Calculated properties

Task: estimate the r2SCAN result for Hf2Ru3Ir3 [Pmmm].
Answer: mean Bader effective charge Q_B of Hf 1.79 e, mean Bader effective charge Q_B of Ru -0.31 e and mean Bader effective charge Q_B of Ir -0.88 e

Task: estimate the r2SCAN+U result for Na6Cu9(PO4)8 [P-1].
Answer: mean Bader effective charge Q_B of Na 0.90 e, mean Bader effective charge Q_B of Cu 1.29 e, mean Bader effective charge Q_B of P 3.87 e and mean Bader effective charge Q_B of O -1.50 e